{"formula": "AlTeBr", "sg": "Pca21", "case": "orbitals: Al Br Te", "xc": "r2SCAN+rVV10", "share of Te p at the bottom of a free layer's empty states [%]": 20}